Computed values

We ran r²SCAN on tetragonal Sc₂TiInN in No. 123 (remark: doubtful: the cell and its end members may not have kept one structure) and found that its alloy formation enthalpy from the Pm3̄m parent compounds Ti₃InN and Sc₃InN is 30.67 meV/atom.